First-principles data

r2SCAN meta-GGA gives Hg8SeS3Te4 (C2, #5) an E_f of -0.19 eV per atom.
revTPSS gives InBiSe2 (P4/mmm) (remark: doubtful: it includes the strain energy of another functional's geometry) an E_f of -0.32 eV per atom.
r2SCAN meta-GGA gives RbCoO6I (P312, #149) an E_f of -0.93 eV per atom.
PET-OMat-S (machine-learned potential) gives KZrTe2 (R3m, #160) an E_f of -0.98 eV per atom.
DFT (PBEsol) gives PbCd4SSe4 (R3m, #160) an E_f of -0.49 eV per atom.
rev-vdW-DF2 gives GaBiO (R-3m, #166) an E_f of -0.84 eV per atom.
HSE06+D3(BJ) predicts that SnSSe (P2, #3) has an E_f of -0.41 eV per atom.
DFT (PBEsol) gives FeBi2PbO6 (R3, #146) an E_f of -1.18 eV per atom.
r2SCAN meta-GGA gives LaAgAuGa2 (P4/nmm, #129) an E_f of -0.56 eV per atom.
GAM gives LiAg2TlSe2 (P-3m1, #164) an E_f of -0.28 eV per atom.
r²SCAN+rVV10 predicts that Cu5O8 (F-43m, #216) (remark: doubtful) has an E_f of -0.47 eV per atom.
SevenNet-l3i5 (machine-learned potential) predicts that Ag4SeF2 (I4/mmm, #139) has an E_f of -0.52 eV per atom.